First-principles data

## inverse perovskite La3InO, spin-orbit: if heavy
r2SCAN results
logarithmic mean energy of the phonons that couple in r2SCAN, with any correction for spin-orbit coupling: 13.1 meV
product of λ and the phonons' mean square energy in r2SCAN, with any correction for spin-orbit coupling: 102 meV²